DFT results

Formula  Symmetry  System  Theory  Result
PdZn5  Amm2  (010) surface, 5.6 Å film  DFT-r2SCAN  average nearest-neighbor distance 2.514 Å; distance between the top and bottom atomic planes of the slab 6.202 Å; shortest interatomic contact 2.491 Å
Cu8In(100) slab  I4/mmm  15.5 Å thick  DFT-r2SCAN  average nearest-neighbor distance 2.477 Å; distance between the top and bottom atomic planes of the slab 13.98 Å; shortest interatomic contact 2.380 Å
WAl(001) slab  P4/nmm  11.6 Å thick  DFT-r2SCAN  average nearest-neighbor distance 2.692 Å; distance between the top and bottom atomic planes of the slab 9.996 Å; shortest interatomic contact 2.672 Å
BaAg2In2(100) slab  P4/nmm  4.8 Å thick  DFT-r2SCAN  average nearest-neighbor distance 2.907 Å; shortest interatomic contact 2.787 Å
Pd7GaAs2(100) slab  I4/mmm  3.9 Å thick  DFT-r2SCAN  average nearest-neighbor distance 2.487 Å; distance between the top and bottom atomic planes of the slab 2.994 Å; shortest interatomic contact 2.424 Å
BeZn2Te3  Imm2  (100) surface, 4.2 Å film  DFT-HSE06  average nearest-neighbor distance 2.437 Å; distance between the top and bottom atomic planes of the slab 2.507 Å; shortest interatomic contact 2.346 Å
CuCd2InS4(100) slab  I-42m  8.5 Å thick  DFT-r2SCAN  average nearest-neighbor distance 2.390 Å; distance between the top and bottom atomic planes of the slab 8.345 Å; shortest interatomic contact 2.134 Å
Ca3Mg3In2Ga(10-10) slab  P-62m  6.9 Å thick  DFT-r2SCAN  average nearest-neighbor distance 2.970 Å; distance between the top and bottom atomic planes of the slab 5.279 Å; shortest interatomic contact 2.829 Å
Ti3Nb3Ge2Si  P-62m  (10-10) surface, 17.7 Å film  DFT-r2SCAN  average nearest-neighbor distance 2.588 Å; distance between the top and bottom atomic planes of the slab 16.19 Å; shortest interatomic contact 2.488 Å
Hf2NbSnS8  P2/m  two-dimensional structure, 2-layer-thick film  r2SCAN+D3(BJ)  average nearest-neighbor distance 2.508 Å; out-of-plane distance between the outermost atoms 8.958 Å; average layer-to-layer distance 5.896 Å
RbLiGeF6(11-20) slab  P312  7.8 Å thick  DFT-r2SCAN  average nearest-neighbor distance 1.854 Å; distance between the top and bottom atomic planes of the slab 7.675 Å; shortest interatomic contact 1.682 Å
CoNi2Al2(001) slab  I4/mmm  21.5 Å thick  DFT-r2SCAN  average nearest-neighbor distance 2.420 Å; distance between the top and bottom atomic planes of the slab 20.06 Å; shortest interatomic contact 2.399 Å